DFT results

MnNi<sub>3</sub>TeSe<sub>3</sub> (R3m) | DFT-PBEsol (remark: doubtful: the cells may be in different spin or electronic states, so their differences needn't come from the stated change) | energy of mixing from MnNi3Se4 and MnNi3Te4 in the P-43m structure -4.286 meV/atom